formula & case & method & remark & lg(k$_{des}$/s⁻¹) at T = 200 °C & lg(k$_{des}$/s⁻¹) at T = 300 °C & lg(k$_{des}$/s⁻¹) at T = 400 °C \\
\hline
MoF$_{6}$ adsorbate on a Mo/Si-terminated (110) slab of tetragonal MoSi$_{2}$ & - & detailed balance with unit sticking on rev-vdW-DF2 & this method missed its lab check on binding energies & -4.7 & -1.2 & 1.2 \\
SiCl$_{2}$I$_{2}$ on CsCl-structured RuSi(110), mixed Ru/Si termination & - & detailed balance with unit sticking on r2SCAN+rVV10//rev-vdW-DF2 & the same calculation in rev-vdW-DF2 missed its lab check on binding energies; some starts fell apart, so it may be short-lived & 5.4 & 7.4 & 8.8 \\
SiF$_{2}$ adsorbate on Mo(110) & - & detailed balance with unit sticking on rev-vdW-DF2 & this method missed its lab check on binding energies & -8.2 & -3.9 & -1.0 \\
Al(CH$_{3}$CH(CH$_{2}$)CH$_{3}$)Cl$_{2}$ on the Al/Ir-terminated IrAl(110) surface & - & detailed balance with unit sticking on r2SCAN+rVV10//rev-vdW-DF2 & the same calculation in rev-vdW-DF2 missed its lab check on binding energies & -6.7 & -2.3 & 0.6 \\
C$_{2}$H$_{6}$ adsorbate on Ru(10$\bar{1}$1) & - & detailed balance with unit sticking on rev-vdW-DF2 & this method missed its lab check on binding energies & 11.0 & 11.5 & 11.9 \\
C2H6 adsorbed on Si-terminated CoSi2(111) & - & detailed balance with unit sticking on rev-vdW-DF2 & this method missed its lab check on binding energies & 12.0 & 12.2 & 12.3 \\
cyclo[CH2CH2CH2CH2CH2CH2] adsorbed on Co(0001) & - & detailed balance with unit sticking on rev-vdW-DF2 & this method missed its lab check on binding energies & 9.1 & 10.2 & 10.8 \\
CH$_{3}$OH on the Si-terminated (021) facet of TiSi$_{2}$ in the C49 structure (axis convention a < c < b) & - & detailed balance with unit sticking on rev-vdW-DF2 & this method missed its lab check on binding energies & 11.1 & 11.8 & 12.3 \\
CH$_{3}$CH$_{2}$CH$_{2}$N(CH$_{3}$)CH$_{3}$/NiSi(111) with mixed Ni/Si termination & - & detailed balance with unit sticking on optB88-vdW//rev-vdW-DF2 & the same calculation in rev-vdW-DF2 missed its lab check on binding energies & 3.2 & 5.7 & 7.5 \\
Al(C$_{2}$H$_{5}$)F$_{2}$ on Al-terminated Al$_{3}$Ta(110) & - & detailed balance with unit sticking on rev-vdW-DF2 & this method missed its lab check on binding energies & -4.3 & -0.4 & 2.3 \\
SiCl3CH2CHCH2 adsorbed on Si-terminated IrSi(011) (axes b < a < c) & - & detailed balance with unit sticking on r2SCAN+rVV10//rev-vdW-DF2 & the same calculation in rev-vdW-DF2 missed its lab check on binding energies & 2.8 & 5.7 & 7.6 \\
H$_{2}$O adsorbate on Ir(211) & - & detailed balance with unit sticking on r2SCAN+rVV10//rev-vdW-DF2 & the same calculation in rev-vdW-DF2 missed its lab check on binding energies & 5.9 & 7.4 & 8.4 \\
SiH$_{2}$Cl$_{2}$ on Si-terminated Mo$_{3}$Si(110) & - & detailed balance with unit sticking on r2SCAN+rVV10//rev-vdW-DF2 & the same calculation in rev-vdW-DF2 missed its lab check on binding energies; some starts fell apart, so it may be short-lived & -0.3 & 2.7 & 4.8 \\
Ni(EtCp)2 adsorbed on Ni-terminated δ-Ni2Si(100) (axes b < a < c) & - & detailed balance with unit sticking on r2SCAN+rVV10//rev-vdW-DF2 & the same calculation in rev-vdW-DF2 missed its lab check on binding energies & -1.2 & 2.4 & 5.0 \\
F adatom on the Al-terminated (110) surface of Al$_{3}$Ti & - & detailed balance with unit sticking on rev-vdW-DF2 & this method missed its lab check on binding energies & -42.4 & -32.5 & -25.5 \\
Rh(acac)3/Rh(211) & acac: acetylacetonate & detailed balance with unit sticking on r2SCAN+rVV10//rev-vdW-DF2 & the same calculation in rev-vdW-DF2 missed its lab check on binding energies; the slab's lower magnetic state isn't used & -16.1 & -9.7 & -5.1 \\
C$_{2}$H$_{6}$/CoAl(110) with mixed Al/Co termination & - & detailed balance with unit sticking on rev-vdW-DF2 & this method missed its lab check on binding energies & 11.9 & 12.1 & 12.2 \\
SiF$_{3}$N(CH$_{3}$)$_{2}$ on Si-terminated NbSi$_{2}$(10$\bar{1}$2) & - & detailed balance with unit sticking on optB88-vdW//rev-vdW-DF2 & the same calculation in rev-vdW-DF2 missed its lab check on binding energies & 11.0 & 12.0 & 12.7 \\
Al(CH3CH(CH2)CH3)2Cp adsorbed on Al-terminated γ-TiAl(110) & - & detailed balance with unit sticking on optB88-vdW//rev-vdW-DF2 & the same calculation in rev-vdW-DF2 missed its lab check on binding energies; some starts fell apart, so it may be short-lived & 10.1 & 11.7 & 12.8 \\
BH2OCH(CH2N(CH3)2)(CH3) adsorbed on Ni(111) & - & detailed balance with unit sticking on r2SCAN+rVV10//rev-vdW-DF2 & the same calculation in rev-vdW-DF2 missed its lab check on binding energies & -4.7 & -0.8 & 1.9 \\
Al(CH3)2Cl adsorbed on Al/Sc-terminated Al3Sc(111) & - & detailed balance with unit sticking on r2SCAN+rVV10//rev-vdW-DF2 & the same calculation in rev-vdW-DF2 missed its lab check on binding energies; some starts fell apart, so it may be short-lived & 2.1 & 4.7 & 6.5 \\
C$_{2}$H$_{6}$ adsorbate on Cu(111) & - & detailed balance with unit sticking on rev-vdW-DF2 & this method missed its lab check on binding energies & 11.8 & 12.0 & 12.1 \\
CH3 adsorbed on Mo/N-terminated β-Mo2N(001) & - & detailed balance with unit sticking on r2SCAN+rVV10//rev-vdW-DF2 & the same calculation in rev-vdW-DF2 missed its lab check on binding energies & -6.1 & -2.2 & 0.5 \\